Formula	System	Functional	Result
intermediate of the gas-phase reaction Ru(cyclo[CHCHCHCHN])(EtCp) + Si(NH2)4 → Ru(EtCp)(NH2) + Si(NH2)3(cyclo[NCHCHCHCH])	singlet, whose only reacting bonds are the old Si-N and the new Ru-N; second reactant: a molecular model of an amino group; surface modeled: silicon nitride	ωB97X-D3(BJ)	scissile Ru–N bond distance 3.07 Å; MBO of the Ru–N bond that breaks in the reaction 0.06; scissile Si–N bond distance 1.79 Å; MBO of the Si–N bond that breaks in the reaction 0.96; separation of the ruthenium and nitrogen atoms between which the reaction forms a bond 2.22 Å; Mayer bond order of the new Ru–N bond made by the reaction 0.40
the reactant complex of the gas-phase reaction Ru(cyclo[CHCHCHCHN])(EtCp) + Si(OH)(NH2)3 → Ru(OSi(NH2)3)(EtCp) + cyclo[CHCHCHCHNH]	singlet; second reactant: a molecular model of a silanol on nitride; surface modeled: silicon nitride	ωB97X-D3(BJ)	scissile Ru–N bond distance 2.17 Å; MBO of the Ru–N bond that breaks in the reaction 0.39; scissile H–O bond distance 0.98 Å; MBO of the H–O bond that breaks in the reaction 0.92; separation of the ruthenium and oxygen atoms between which the reaction forms a bond 4.14 Å; Mayer bond order of the new Ru–O bond made by the reaction 0.00
the reactant complex of the gas-phase reaction Ru(C6H6) + Si(OH)(NH2)3 → RuH(OSi(NH2)3)(C6H6)	triplet; second reactant: a molecular model of a silanol on nitride; surface modeled: silicon nitride	ωB97X-D3(BJ)	bond length d_Ru–N of the additional bond between the two reacting species 2.24 Å; Mayer bond order of the additional Ru–N bond between the two reactants 0.36; sum of Hirshfeld charges on the atoms of the first reactant -0.08 e; fragment spin population of reactant 1 1.92
reactant complex of the gas-phase oxygen transfer Ru(PhEt) + N2O → RuO(PhEt) + N2	triplet; PhEt: ethylbenzene	ωB97X-D3(BJ)	bond length d_Ru–N of the additional bond between the two reacting species 2.21 Å; Mayer bond order of the additional Ru–N bond between the two reactants 0.42; sum of Hirshfeld charges on the atoms of the first reactant 0.38 e; fragment spin population of reactant 1 1.03